First-principles data

At the B3LYP-D4/C-PCM level, the intermediate in the aqueous cleavage of the Si-O bond of Si(OH)3-OSi(OH)F2 (a cluster model of SiO2) by HF2⁻ (3 further explicit waters, etchant at 1 mol/L, associative path; at this point: adduct) shows a r(Si–O_leaving) of 1.735 Å, a new Si–F bond length of 1.749 Å and a new bond–leaving group bond angle of 178 degrees.
At the B3LYP-D4/C-PCM level, the first transition state in the aqueous cleavage of the Si-O bond of Si(OH)3-OPO(OH)2 (a cluster model of phosphosilicate glass) by F⁻ (3 further explicit waters, etchant at 1 mol/L, associative path; at this point: Si-F forms and H transfer) shows a r(Si–O_leaving) of 1.668 Å, an imaginary frequency (absolute value) of 189 cm^-1, a d(Si–F) of the forming bond of 2.190 Å and a forming bond–leaving group bond angle of 84 degrees.